First-principles data

In experiments on InAsO4 (phase not stated), the formation enthalpy is -233.8 kcal/mol (298 K). At the DFT-LDA level, InAsO4 (indium arsenate) (space group I41/a, No. 88) shows a ΔHf of -1.6 eV per atom. According to DFT (PBEsol), HgGa4P4Te (space group R3m) (-3.6% biaxial strain in the (0001) plane) (remark: without LO-TO splitting) has a highest Γ-point phonon frequency of 375 1/cm. According to HSE06 hybrid DFT, Al8P5Sb3 (space group Pm, No. 6) (biaxially strained by +2.25% in the (010) plane) has a lowest q = 0 optical phonon frequency ν_opt (minus sign if imaginary) of 52.57 1/cm. According to PET-MAD-S 1.6 (machine-learned potential), Cs2SrCaI6 (space group Fm-3m, No. 225) (remark: without LO-TO splitting) has a highest Γ-point phonon frequency of 180 1/cm. According to DFT (PBEsol), Fe4Co5 (space group I4/mmm) has a calculated VBM–CBM gap of 0.0 eV. At the DFT (PBEsol) level, BaSrRhNiO6 (space group F-43m, No. 216) shows a density of 6.699 g/cc and a mean distance between the rhodium site and the 6 closest atoms of 1.952 angstrom. According to PET-OMat-S+D3(BJ) (machine-learned potential), BaSr3S4 (space group Cmmm, No. 65) (remark: without LO-TO splitting) has a highest Γ-point phonon frequency of 254 1/cm. At the mBEEF level, Cs2Sn2Cl5I (space group Amm2, No. 38) shows a directionally averaged hole effective mass (harmonic mean) of 0.178 m_0. According to AM05, BaAuSi2P3 (space group P21/m, No. 11) has a calculated minimum direct band gap of 1.372 eV. At the DFT (PBEsol) level, zinc-blende beryllium sulfide (space group F-43m, No. 216) (under 4.5 GPa pressure) shows a static dielectric constant ε0 of 7. According to rev-vdW-DF2, CdMg2S2Se (space group R3m) (at 4 GPa) has a calculated VBM–CBM gap of 1.4 eV. At the rev-vdW-DF2 level, BaRh2GeAs (space group I4mm, No. 107) (biaxially strained by +3% in the (001) plane) (remark: without LO-TO splitting) shows a highest Γ-point phonon frequency of 226 1/cm.